Computed values

Task: estimate the DFT-HSE06 result for Au4Mo5O17 (P-1, triclinic) (nonmagnetic calculation).
Answer: enthalpy of formation -1.3 eV/atom

Task: estimate the r2SCAN+rVV10 result for Sr5Sb2O2 (Ima2, orthorhombic).
Answer: volumetric mass density 4.50 g/cm³, ΔE vs. competing phases 68 meV/atom and cohesive energy 4.36 eV/atom

Task: estimate the Boltzmann equation in r2SCAN+U result for MgCo2O4 (Fd-3m).
Answer: κC/(κP + κC) at T = 300 K (r2SCAN+U phonon BTE) 1.60 %, ratio of κph along the most conductive direction to that along the least conductive (300 K, Boltzmann equation, r²SCAN+U) 1.00, lowest directional κL at 300 K (r2SCAN+U, phonon BTE) 68.74 W m⁻¹ K⁻¹, mean relative phonon linewidth at 300 K (BTE, r2SCAN+U) 0.38 % and isotropically averaged lattice contribution to the thermal conductivity at 300 K (DFT+U, r2SCAN functional) 68.7 W m⁻¹ K⁻¹

Task: estimate the DFT-r2SCAN result for BeSiAsP (I212121).
Answer: bulk modulus 91 GPa

Q: What does Boltzmann equation in r2SCAN, with In's mass set to 27 give for Cu2InAlS4 (I-4, tetragonal) (temperature: 300, mass of: In, mass: 27.0)?
A: The orientation-averaged phonon thermal conductivity at 300 K from the Boltzmann transport equation using r²SCAN and a modified mass for one element is 4.89 W m⁻¹ K⁻¹, the largest eigenvalue of κ_lat (r2SCAN, phonon BTE, T = 300 K, one element's mass altered) is 5.00 W m⁻¹ K⁻¹, the lowest directional κL at 300 K (r2SCAN, phonon BTE, mass of one element altered) is 4.68 W m⁻¹ K⁻¹, the r2SCAN-BTE phonon thermal conductivity anisotropy factor (highest/lowest direction) at 300 K after changing the atomic mass of one element is 1.07, the r2SCAN BTE isotope-pure κph at T = 300 K, averaged over directions, with one element assigned a different mass is 4.91 W m⁻¹ K⁻¹ and the average frequency-normalised phonon broadening at 300 K from Boltzmann transport in r2SCAN with a modified mass for one element is 3.28 %.

Q: What does r2SCAN+rVV10 give for the (31-1) surface plane of Zr2Nb2C3 (C2/m, monoclinic)?
A: The E_vac − EF is 3.9 eV.

Q: What does r2SCAN+rVV10 give for Dy3GaO6 (Cmc21, orthorhombic) (remark: 4f levels left out)?
A: The calculated VBM–CBM gap is 4.2 eV.

Task: estimate the MS2 result for D019 Mg0.25Cd0.75.
Answer: magnetization M 0.0 μ_B/atom

Q: What does DFT-HSE06 give for Ba4OF6 (P42/nmc, tetragonal)?
A: The calculated minimum direct band gap is 5.03 eV.

Task: estimate the DFT-r2SCAN result for Ti3Si2 (P4/mbm, tetragonal).
Answer: volumetric mass density 4.38 g/cm³, ΔE vs. competing phases 13 meV/atom, cohesive energy 5.46 eV/atom and electronic density of states at the Fermi level N(EF) 0.75 per eV per atom

Task: estimate the r2SCAN+rVV10 result for CuIn2AsTe2 (Cm, monoclinic).
Answer: shear modulus 23 GPa and Young's modulus 60 GPa

Q: What does DFT-r2SCAN give for Pu2Mo2C3 (C2/m, monoclinic)?
A: The magnetization M is 0.0 μ_B/atom.

Q: What does DFT-HSE06 give for Hf2ON2 (P1, triclinic) (remark: without LO-TO splitting)?
A: The highest-frequency Γ mode without LO–TO splitting is 804 cm-1.

Task: estimate the r2SCAN+rVV10 result for benjaminite Ag3Bi7S12.
Answer: cell volume per atom 24 Å³/atom

Task: estimate the DFT-r2SCAN result for the (001) surface plane of BaIrIn4 (Pmma, orthorhombic).
Answer: E_vac − EF 2.7 eV

Task: estimate the r2SCAN+U result for the (001) surface plane of Pb2Mn2CrO9 (P-1, triclinic).
Answer: specific surface energy 0.2 J m-2

Task: estimate the G0W0 from r2SCAN (with r2SCAN's spin-orbit coupling added) result for hexagonal La2O2S (P-3m1).
Answer: calculated minimum direct band gap (G0W0+SOC) 5.39 eV and calculated G0W0+SOC direct–fundamental gap difference 0.75 eV

Task: estimate the DFT-r2SCAN result for monoclinic UFeGe (P21/m).
Answer: energy width of the hyperbolic regime 0.00 eV, chroma in the L*a*b* color space 4, lightness L* 77, a* (+ red, − green) 0.00, b* value 4 and minimum plasma energy over polarizations 0.78 eV

Task: estimate the r2SCAN+rVV10 result for the (310) surface plane of In4Se (I4/m, tetragonal).
Answer: E_vac − EF 4.0 eV

Q: What does Meep, on r2SCAN give for Mg2Pd4AlSn (R-3m, rhombohedral)?
A: The wire-grid polarizer extinction ratio at 248 nm is 22.7 dB and the WGP transmittance at 248 nm is 44 %.

Q: What does BSE on r2SCAN give for Ba4Hf3O10 (I4/mmm, tetragonal)?
A: The linear dichroism at the O 1s absorption edge is 1.31 Mb and the redshift of the first oxygen K-edge peak from the conduction band onset by the Bethe-Salpeter equation is 0.1 eV.

Task: estimate the DFT-PBEsol result for Hf5Si3 (P63/mcm, hexagonal).
Answer: enthalpy of formation -0.8 eV/atom
Experiment gives it a formation enthalpy of -559 kJ/mol (298 K).

Q: What does DFT-r2SCAN give for Ba3Ru2O9 (R-3c, rhombohedral)?
A: The volumetric mass density is 6.26 g/cm³, the ΔE vs. competing phases is -18 meV/atom, the cohesive energy is 5.20 eV/atom and the electronic density of states at the Fermi level N(EF) is 0.48 per eV per atom.

Task: estimate the HSE06+D3 result for ordered Bi2Te2.5S0.5 (Cm, monoclinic).
Answer: cell volume per atom 31 Å³/atom

Q: What does DFT-r2SCAN give for the (20-1) surface plane of Sr3PtZn3 (C2/m, monoclinic)?
A: The specific surface energy is 0.4 J m-2.

Task: estimate the DFT-r2SCAN result for ScTaN2 (P63/mmc, hexagonal).
Answer: cell volume per atom 11 Å³/atom

Q: What does DFT-r2SCAN give for the (311) surface plane of face-centered cubic Sm?
A: The E_vac − EF is 2.9 eV.
Measurements on Sm (rhombohedral, R-3m) find a work function of 2.7 eV.

Q: What does r2SCAN+rVV10 give for Nb2PdSe6 (C2/m, monoclinic)?
A: The enthalpy of formation is -0.8 eV/atom.

Q: What does Boltzmann equation in r2SCAN give for Sc2(CN2)3 (R-3c, rhombohedral)?
A: The relative coherence contribution to the lattice thermal conductivity at 300 K (BTE, r2SCAN) is 9.68 %, the ratio of maximum to minimum directional lattice thermal conductivity at 300 K from the Boltzmann transport equation with the r2SCAN functional is 1.64, the smallest principal value of the lattice thermal conductivity tensor at 300 K from the Boltzmann transport equation with r²SCAN is 4.06 W m⁻¹ K⁻¹, the mean fractional phonon linewidth ⟨Γ/ω⟩ at T = 300 K from r²SCAN is 2.2 % and the directionally averaged lattice contribution to the thermal conductivity at 300 K (DFT, r2SCAN) is 4.94 W m⁻¹ K⁻¹.

Task: estimate the DFT-r2SCAN result for SrAl9ZrO15(BO3) (P63/m).
Answer: volumetric mass density 4.24 g/cm³, ΔE vs. competing phases 0 meV/atom and cohesive energy 6.55 eV/atom

Task: estimate the DFT-r2SCAN result for ZrCu4Si2 (P42/mnm, tetragonal).
Answer: ρ(300 K) 21 μΩ·cm

Q: What does DFT-r2SCAN give for Tl2MgSnS4 (I-42m, tetragonal)?
A: The calculated VBM–CBM gap is 1.2 eV.